vanadium gallium carbide V2GaC (P63/mmc) by DFT (r2SCAN) → net magnetic moment μ 0.00 μB/atom
ordered Zr0.75Ti0.25SnO3 (Pm) by HSE06, of the electrons alone, at long wavelengths → refractive index (RI) 2.291, birefringence 0.124
Os-Ga compound OsGa (Pm-3m), (221)-oriented surface by DFT (r2SCAN) → γ_surf 1.94 J/m^2
Zn2Sn2SbP3 (C2), temperature: 300, mass of: Sb, mass: 31.0 by Boltzmann equation in r²SCAN+rVV10, with Sb's mass set to 31 → relative coherence contribution to the lattice thermal conductivity at 300 K (BTE, r2SCAN, one element's mass changed) 0.29 %, four-phonon scattering fraction for heat-carrying modes at 300 K from the Boltzmann transport equation with r2SCAN and an altered atomic mass for one element 16.7 %, mean free path Λ50 at which the normalized cumulative κ_lat reaches 0.5 (r²SCAN BTE, one element's mass modified, T = 300 K) 366.5 nm, a-axis lattice thermal conductivity κ_lat at 300 K with mass substitution on one element (r2SCAN, phonon BTE) 28.84 W/(m·K), b-direction κph at 300 K from the Peierls–Boltzmann equation at the r²SCAN level, with one element assigned a different atomic mass 26.04 W/(m·K), phonon thermal conductivity in the c direction at 300 K from the BTE with r2SCAN force constants and one element assigned a different mass 28.92 W/(m·K)
Sc-Ti-Pd compound Sc3TiPd4 (P4/mmm), (103)-oriented surface by DFT (r2SCAN) → γ_surf 1.41 J/m^2
BaGe2P2 (P42mc) by DFT (r2SCAN) → net magnetic moment μ 0.00 μB/atom
Rh2TiSn (I4/mmm) by DFT (r2SCAN) → bulk modulus B 203 GPa
Sc4Zn3Ga (R-3m), (01-18) surface by DFT (r2SCAN) → γ_surf 1.44 J/m^2
cadmium manganese tin oxide CdMn2SnO6 (R3) by hybrid DFT (HSE06) → theoretical min. direct gap 1.56 eV, theoretical electronic band gap Eg with SOC included 1.33 eV
hafnium iron germanide Hf4Fe4Ge7 (I4/mmm) by DFT (r2SCAN) → formation energy from the elements -0.43 eV/atom
Ba-Sn compound Ba3Sn2 (P43212) by Boltzmann equation in the hybrid HSE06 → fractional contribution of the wave-like channel to κph at T = 300 K (BTE, HSE06 force constants) 20.40 %, HSE06 anisotropy ratio (max/min) of the lattice thermal conductivity at 300 K 1.03, lowest principal lattice thermal conductivity κ_lat at T = 300 K with the HSE06 hybrid functional 0.68 W/(m·K), mean fractional phonon linewidth ⟨Γ/ω⟩ at T = 300 K from HSE06 2.1 %, HSE06-BTE ⟨κl⟩ at 300 K 0.70 W/(m·K)
vanadium gallium carbide V5GaC2 (Immm) by r²SCAN+rVV10, from the optical spectrum → free-carrier plasma energy 3.23 eV
HfTe4Cl6 (P-1) by hybrid DFT (HSE06) → theoretical min. direct gap 1.33 eV
TbPd2Cu3 (P6/mmm), (0001) surface by DFT (r2SCAN) → γ_surf 1.52 J/m^2
sodium zinc gallium telluride NaZn2GaTe4 (I-42m) by DFT (r2SCAN) → modulus of elasticity in shear 13 GPa, E 36 GPa
lithium palladium hydride Li2PdH2 (I4/mmm) by DFT (r2SCAN) → mean atomic volume 9.8 Å3/atom